| Crystal | Symmetry | Method | Result |
|---|---|---|---|
| Ag2CdSiTe2Se2 | #5 | r2SCAN+rVV10 | elastic stiffness constant C11 55.3 GPa; elastic stiffness constant C12 37.3 GPa; elastic stiffness constant C13 34.7 GPa; elastic stiffness constant C22 58.4 GPa; elastic stiffness constant C23 43.5 GPa; elastic stiffness constant C33 68.4 GPa |
| Mn6ZnGe6 | #191 | r2SCAN | perceptual lightness L* 79; CIELAB a* -2; yellowness (b*) 2; CIELAB chroma C* 3 |
| PtSe2F | #2 | r2SCAN+rVV10 shifted to the HSE06 gap | computed offset of the absorption onset above the band gap 0.65 eV; absorption threshold for vertical transitions at α = 10 μm⁻¹ 1.92 eV; absorption coefficient at 589 nm from direct transitions 22 per μm; maximum theoretical PV efficiency for a 0.5-micrometer-thick absorber (direct absorption only) 12.8 % |
| Ce6PuCoTl2 | Fm-3m | r2SCAN | formation energy from the elements -0.30 eV/atom |
| C20H15N2OP | P-1 | r2SCAN+rVV10 | energy above hull (E_hull) 221 meV per atom; cohesive energy 5.29 eV/atom; crystal density 1.37 g/cm³ |
| BaLaAu2Zn2 | #164 | r2SCAN | resistivity × MFP, worst axis 35.9 ×10⁻¹⁶ Ω m² |
| Fe2Al | I41/amd | r2SCAN | volume-specific absorption cross-section σ_abs/V of a small sphere in H₂O (400–700 nm) 18 μm²/μm³; volume-specific absorption cross-section σ_abs/V of a small sphere in H₂O (700–1350 nm) 5.0 μm²/μm³ |
| Na2SrGdF8 | #119 | r2SCAN | average QTAIM charge of Na 0.91 e; average QTAIM charge of Sr 1.72 e; average QTAIM charge of Gd 2.43 e; average QTAIM charge of F -0.75 e |
| Na2AgAs | #63 | r2SCAN | Ag 4d orbital occupancy per atom 9.8; centre of gravity of the occupied Ag 4d states with respect to the top of the valence band -4.38 eV; As 4s orbital occupancy per atom 1.8; centre of gravity of the occupied As 4s states with respect to the top of the valence band -9.98 eV; As 4p orbital occupancy per atom 4.5; centre of gravity of the occupied As 4p states with respect to the top of the valence band -1.46 eV |
| Ra2MgPuO6 | #225 | r2SCAN | electron density-of-states effective mass 23 m0; effective conduction band density of states (300 K) 2.8e+21 per cm³; energy distance to the next-lowest conduction band with the same spin orientation 0.00 eV; effective mass of holes 4.9 m0; hole density-of-states effective mass 4.9 m0; effective density of states at the valence band edge at 300 K 2.7e+20 per cm³ |
| LaY3Cr4O12 | #6 | r2SCAN+U | elastic stiffness constant C11 324 GPa; elastic stiffness constant C12 124 GPa; elastic stiffness constant C13 162 GPa; elastic stiffness constant C22 351 GPa; elastic stiffness constant C23 123 GPa; elastic stiffness constant C33 312 GPa |
| Y2Ru5Ga9 | #139 | r2SCAN | free-carrier plasma frequency 2.39 eV; square root of the mean-square Fermi velocity 4.33 ×10⁵ m/s; λ × ρ_0 43.2 ×10⁻¹⁶ Ω m²; minimum plasma energy ħω_p 2.22 eV; highest plasma frequency ω_p in any direction 2.70 eV; ρ × λ (best axis) 38.5 ×10⁻¹⁶ Ω m² |
| ordered BaTe0.25Se0.75 | #139 | HSE06 | computed smallest direct band-gap energy E_g,dir 2.61 eV; computed electronic band gap E_g with SOC included 2.40 eV; computed E_g^dir (with SOC) 2.40 eV |
| C6H4KN3O3S | #19 | r2SCAN+rVV10 shifted to the HSE06 gap | absorption threshold for vertical transitions at α = 1 μm⁻¹ 4.54 eV; computed offset of the absorption onset above the band gap 0.12 eV; absorption threshold for vertical transitions at α = 10 μm⁻¹ 4.72 eV; absorption coefficient at 589 nm from direct transitions 0.00 per μm; maximum theoretical PV efficiency for a 0.5-micrometer-thick absorber (direct absorption only) 0.0 % |
| BaMg2Ag2Sn2 | #166 | r2SCAN | absolute value of eQV_zz/h at the magnesium nucleus 1.72 MHz; frequency of the uppermost Mg NQR line 0.515 MHz; EFG V_zz (Ag) 7.84 ×10²¹ V/m²; η of the EFG at Ag 0.00; EFG V_zz (Sn) -2.32 ×10²¹ V/m²; η of the EFG at Sn 0.00 |
| CuAu3Ge | #11 | r2SCAN | volume-specific absorption cross-section σ_abs/V of a small sphere in H₂O (400–700 nm) 14 μm²/μm³; volume-specific absorption cross-section σ_abs/V of a small sphere in H₂O (700–1350 nm) 3.5 μm²/μm³ |